Calculated properties

Pd$_{2}$Pt$_{3}$Au intermetallic (C2/m, no. 12) by r2SCAN -> zz component of the Au electric-field-gradient tensor in its principal axis system 1.12 ×10²¹ V/m², electric field gradient asymmetry η at the gold nucleus 0.46, magnitude of C$_{Q}$(Au) 14.9 MHz, highest pure quadrupole resonance frequency of gold 7.69 MHz